* strontium lanthanum ruthenium silicide (SrLaRu<sub>2</sub>Si<sub>2</sub>) (P4mm, #99): r2SCAN elastic constant (C11) 179 GPa, elastic constant (C12) 64.9 GPa, elastic constant (C13) 26.0 GPa, elastic constant (C33) 27.3 GPa, elastic constant (C44) 26.9 GPa, elastic constant (C66) 88.1 GPa
* SrPtH2Cl8 (P-1): r2SCAN+rVV10 calculated band gap 1.96 eV
* chromium manganese cobalt silicide (CrMn<sub>4</sub>Co<sub>10</sub>Si<sub>5</sub>) (R-3m, #166): r2SCAN net moment 1.20 μB/atom
* FeB-type NdPt: r2SCAN states at Fermi level with spin-orbit coupling 0.55 per eV per atom
* scandium manganese cobalt carbide (ScMnCoC<sub>2</sub>) (I-4m2, #119): r2SCAN reflectance (450 nm) 37 %, reflectance (550 nm) 52 %, reflectance (633 nm) 51 %, reflectance (650 nm) 51 %
* Sc5RhAg4 (P4/mmm): r2SCAN mean Bader charge (Sc) 1.55 e, mean Bader charge (Rh) -1.83 e, mean Bader charge (Ag) -1.49 e
* zirconium aluminum carbide (Zr<sub>3</sub>Al<sub>4</sub>C<sub>6</sub>) (R-3m, #166): r2SCAN (remark: metallic, and in good metals electrons carry most of the heat) electronic thermal conductivity by Wiedemann Franz at 300 K 20 W/(m K), bulk over shear modulus 1.39, longitudinal sound speed 9.06 km/s, transverse sound speed 5.49 km/s, mean sound speed 6.07 km/s, Debye temperature 785 K, minimum lattice thermal conductivity 2.1 W/(m K)
* strontium tin vanadium oxide (Sr<sub>4</sub>Sn<sub>3</sub>VO<sub>12</sub>) (Fmmm, #69): r2SCAN+U hole mass (along a) 5.0 m_e, hole mass (along b) 6.6 m_e, hole mass (along c) 7.1 m_e
* TlScCl4 (P2/c): r2SCAN+rVV10 shifted to the HSE06 gap onset of direct absorption at 1 per μm 4.57 eV, calculated onset above band gap 0.12 eV, onset of direct absorption at 10 per μm 4.89 eV, direct absorption at 589 nm 0.00 per μm, efficiency of an ideal solar cell 0.5 μm thick by direct absorption 0.0 %
* C16H12ClFN2 (P-1): r2SCAN+rVV10 shifted to the HSE06 gap refractive index at 589 nm (at 24° from c) 1.74, refractive index at 589 nm (nearly perpendicular to the bc plane) 1.95, refractive index at 589 nm (at 45° from b) 2.03
* Y<sub>5</sub>Sc<sub>4</sub>Pd<sub>4</sub> intermetallic (I4/m, #87): r2SCAN elastic constant (C11) 85.8 GPa, elastic constant (C12) 51.1 GPa, elastic constant (C13) 59.5 GPa, elastic constant (C33) 91.7 GPa, elastic constant (C44) 29.3 GPa, elastic constant (C66) 13.9 GPa
* barium ytterbium tantalum oxide (Ba<sub>2</sub>YbTaO<sub>6</sub>) (Fm-3m, #225): r2SCAN magnetisation 0.079 T
* C7H3Cl2NO4 (P-1): r2SCAN+rVV10 elastic constant (C11) 17.7 GPa, elastic constant (C12) 7.2 GPa, elastic constant (C13) 12.9 GPa, elastic constant (C22) 37.6 GPa, elastic constant (C23) 12.3 GPa, elastic constant (C33) 26.7 GPa
* potassium promethium terbium selenide (K<sub>2</sub>PmTbSe<sub>4</sub>) (P2/m, #10): r2SCAN+rVV10 shifted to the HSE06 gap refractive index at 589 nm (perpendicular to the ab plane) 2.32, refractive index at 589 nm (along b) 2.51, refractive index at 589 nm (along a) 2.51
* MgGeN<sub>2</sub> (Cm, #8): r2SCAN with spin–orbit coupling valence spin splitting 0.00 meV, conduction spin splitting 0.00 meV
* Pa<sub>2</sub>O<sub>2</sub>SeS<sub>2</sub> (R-3m, #166): r2SCAN+rVV10 mean Bader basin volume (Pa) 16.9 Å³, mean Bader basin volume (O) 10.4 Å³, mean Bader basin volume (Se) 26.1 Å³, mean Bader basin volume (S) 27.7 Å³